DFT results

Formula  Space group  Case  Functional  Remark  Result
TmSb15Br48  No. 8  (31-1)-oriented surface  r2SCAN+rVV10  -  surface energy 0.17 J/m^2
Th2Si3  No. 44  -  r²SCAN  -  magnetic moment per atom 0.00 μB per atom
SnGe2Si  No. 122  (112)-oriented surface  r²SCAN  may be polar  surface energy 1.07 J/m^2
Ba8Sr7MoO32  No. 1  -  HSE  -  computed energy gap 1.91 eV
ZnCd4Te5  No. 82  neutral Te vacancy (V_{Te}), Te-rich chemical potentials  r2SCAN+rVV10  -  energy of formation 2.69 eV
ZnP4O11  P-1  -  r²SCAN  -  ΔH_f -2.18 eV/atom
Bi4InPd15  No. 123  -  r²SCAN  -  magnetic moment per atom 0.00 μB per atom
brownmillerite AlMnCa2O5  -  -  r²SCAN  the magnetic order is undecided  magnetic moment per atom 0.44 μB per atom
Cd3MgS4  No. 215  -  evGW0  -  computed energy gap 3.27 eV
NbSi  No. 63  -  GGA-PBEsol  -  shear modulus G 103 GPa; elastic modulus 264 GPa
GaZnAgS3  No. 20  -  HSE  -  magnetic moment per atom 0.00 μB per atom
Rh3HfB  No. 221  (110)-oriented surface  GGA-PBEsol  -  electron work function 4.21 eV
Au5Cu9  No. 166  -  r²SCAN  -  ΔH_f 0.06 eV/atom
Ga4NiTm  No. 63  (010)-oriented surface  r²SCAN  on (010), next to Tm  ΔE‡_diss(H2S*, r²SCAN) 0.30 eV; r2SCAN transition-state energy for H2S dissociation -0.547 eV
FeCo2  P4/mmm  (110) surface  RPBE  -  DFT-RPBE adsorption energy E_ads of H -0.46 eV
pyrochlore terbium titanate  -  -  HSE  4f levels left out  computed energy gap 4.54 eV
Cu4TeS3  No. 156  -  r²SCAN  -  volume 18.5 Å^3/atom
BiLuTe3  No. 160  -  r²SCAN  -  electronic contribution to the dielectric constant from r2SCAN 13.41
Ag2CdGeTeS3  Cm  (010) surface  r2SCAN+rVV10  on (010), S next to Cd, H to S  dissociation barrier of adsorbed H2S with the functional used in this calculation 0.25 eV; H2S dissociation TS energy (functional used in this trial) -0.64 eV
spinel zinc indate  -  -  GGA-PBEsol  -  density 6.72 g/cm³; energy above the convex hull of competing phases 32 meV/atom
GaHf  No. 57  -  r²SCAN  -  density 11.27 g/cm³; energy above the convex hull of competing phases 29 meV/atom; atomization energy per atom 5.18 eV/atom; total DOS at the Fermi energy 0.40 per eV per atom
Sn3Au3K  No. 59  (101)-oriented surface  r²SCAN  -  electron work function 3.48 eV
Ca3N2  R-3c  -  HSE  -  magnetic moment per atom 0.00 μB per atom
Fe3TcHf2  No. 194  -  r²SCAN  -  density 11.50 g/cm³; energy above the convex hull of competing phases 32 meV/atom; atomization energy per atom 5.76 eV/atom; total DOS at the Fermi energy 0.32 per eV per atom